First-principles data

crystal  space group  case  theory  O-induced change in net cell magnetic moment (one atom added) [μB]
HfTi4N4  I4/m  interstitial O  r²SCAN  0.00
Sc2Zr3N4  P-3m1  interstitial O  r²SCAN  -3.7